| formula | symmetry | system | theory | a-axis length [Å] | lattice parameter c [Å] | mean dopant-site bond length (CN = 4) [Å] | relative change in volume per atom [%] |
|---|---|---|---|---|---|---|---|
| Al6As5Sb | P3m1, #156 | Ge substituting for As (GeAs) (site 2 of 5), 20% Ge | DFT (PBE) | 4.078 | 20.58 | 2.524 | 0.472 |